Calculated properties

## Mo3S4Se2 (space group Cm)
GFN1-xTB (tight binding) results
remark: doubtful: it relaxed to a cell whose proportions differ from the given one's by over 8%
lowest optical phonon at the zone centre (negative if imaginary): 88.77 cm⁻¹

## NbSeS (space group P3m1)
MACE-MPA-0 (machine-learned potential) results
remark: doubtful: it includes the strain energy of another functional's geometry
energy of formation: -0.89 eV per atom